## ordered Ge₁.₅Si₁.₅N₄ (C2, No. 5), Sb on the Ge site (site 1 of 2), substituted fraction x = 1/6
SCAN results
cell spin magnetic moment: 1 μ_B
largest local magnetic moment (spin contribution): 0.208 μ_B

## β-silicon nitride, C on the N site (site 1 of 2), substituted fraction x = 1/16
r²SCAN results
cell spin magnetic moment: 1 μ_B
largest local magnetic moment (spin contribution): 0.398 μ_B